Calculated properties

wurtzite AlN in P6$_{3}$mc, hexagonal, point defect $\mathrm{Mo_{Al}}$, q = -1, spin state 2S = 4 by r2SCAN (remark: rough, as an atom is too loosely held to be harmonic) -> stretching force constant between Mo and N (the nearest N) 10.5 eV/Å², stretching force constant between Mo and N (the 2nd nearest N) 10.4 eV/Å², stretching force constant between Mo and N (the 3rd to 4th nearest N) 6.0 eV/Å²